| formula | space group | system | theory | density of states within about 0.4 eV of the Fermi level [states/eV per atom] |
|---|---|---|---|---|
| monoclinic Pt$_{2}$NiPdGe$_{4}$ (platinum nickel palladium germanide) | Pm, monoclinic | SL with (m, n) = (1, 1) | DFT-LDA | 0.284 |